Calculated properties

Compound  Symmetry  Case  Theory  Remark  Result
NaLiS  Pnma  -  HSE06 hybrid DFT  -  theoretical E_g 4.41 eV
orthorhombic MoRuSi  Pnma  -  r2SCAN meta-GGA  -  magnetic moment per atom 0.00 μB/atom
orthorhombic Th2RhSi3  Imm2  -  r2SCAN meta-GGA  -  magnetic moment per atom 0.00 μB/atom
cubic PtSiS  P213  temperature: 300  Boltzmann equation in PET-MAD, on a structure that the potential relaxed and DFT didn't  -  off-diagonal share of the lattice thermal conductivity at 300 K in an MLIP-based BTE calculation 0.0 %; MLIP-BTE ratio of four-phonon to total scattering for heat-conducting modes at T = 300 K 5 %; Λ_50 at 300 K (phonon BTE, MLIP) 227.9 nm
RhTeCl  C2/m  -  r2SCAN+rVV10  -  maximum eigenvalue of the hole effective-mass tensor 3.98 m_e; VB1–VB2 splitting at the VBM 0.63 eV; smallest splitting between the lowest and next conduction bands near the conduction band minimum 0.36 eV; minimum energy spacing between the highest and second-highest valence bands near the band edge 0.47 eV; lightest in-plane electron effective mass 0.45 m_e; ratio of maximum to minimum in-plane electron effective mass 1.1
orthorhombic TiO(OH)2 (metatitanic acid)  Pbam  -  r2SCAN meta-GGA  without LO-TO splitting  highest optical phonon frequency at Γ 3343 1/cm
trigonal Y2CF2  P-3m1  -  r2SCAN+D4  -  atomic volume 14.6 Å^3/atom
orthorhombic Hf2SeBr5  Amm2  -  r2SCAN+rVV10  -  largest local moment 0.06 μB; volume magnetization μ_0M 0.01 T; magnitude of the spin polarization at the Fermi level 7 %; energetic preference for ferromagnetism over the lowest-lying alternative ordering 4 meV per magnetic atom
cubic RhPtZn2  Fm-3m  -  r2SCAN meta-GGA  -  flat-surface solar absorptance 41 %; plasmonic quality factor −ε_1/ε_2 at 532 nm 0.27; reflectivity at 532 nm 55 %; luminous transmittance in daylight (10 nm film) 26 %; variation of reflectance R with polarisation at 532 nm 0 points
InOOH-type scandium oxyhydroxide  -  -  r2SCAN meta-GGA  -  atomic volume 9.5 Å^3/atom
double perovskite strontium aluminum tantalate  Fm-3m  -  r2SCAN+rVV10  -  larger of the average electron and hole effective masses 1.78 m_e; mean effective mass ratio max(m_e*, m_h*)/min(m_e*, m_h*) 1.81
cubic Li3AuH  Pm-3m  -  r2SCAN meta-GGA  -  ΔE vs. competing phases 56 meV atom⁻¹; DOS at E_F 0.25 per eV per atom
orthorhombic Sr2GaSn  Amm2  -  r2SCAN+rVV10  -  ΔH_f -0.69 eV per atom
orthorhombic LiCaP  Pnma  -  r2SCAN+rVV10  without LO-TO splitting  highest optical phonon frequency at Γ 416 1/cm
cubic TbRhH2  Fm-3m  -  r2SCAN meta-GGA  4f moments left out; the magnetic order is undecided  magnetic moment per atom 0.07 μB/atom
orthorhombic RbIBr2 (rubidium dibromoiodide)  Pnma  -  r2SCAN+rVV10  -  atomic volume 36.1 Å^3/atom
tetragonal SrPdH2F  P4/mmm  -  r2SCAN meta-GGA  -  ρ_calc 5.46 g/cm^3; ΔE vs. competing phases 248 meV atom⁻¹; atomization energy per atom 3.63 eV per atom; DOS at E_F 0.09 per eV per atom
trigonal PbHfCl6  P-31c  -  r2SCAN+rVV10  -  static dielectric constant ε_0 18.5
Rb2Pd2PbSn  Pm  -  GGA-PBEsol  -  atomic volume 31.5 Å^3/atom
monoclinic YIO4  Pc  -  HSE06 hybrid DFT  -  ΔH_f -1.66 eV per atom
double perovskite Ba2CdWO6  Fm-3m  -  HSE06 hybrid DFT  -  atomic volume 14.6 Å^3/atom
ZrNb2ON4  Cmcm  -  r2SCAN meta-GGA  -  ρ_calc 5.36 g/cm^3; atomization energy per atom 6.73 eV per atom
Cs3MgGa8  I-4m2  -  GGA-PBEsol  -  theoretical E_g 0.00 eV
rhombohedral Pb3MgI8  R-3m  -  optB86b-vdW  -  atomic volume 40.0 Å^3/atom